First-principles data

HSE06 run on CsRbInSb2 (space group Pnma, no. 62) finished: calculated minimum direct energy gap = 1.28 eV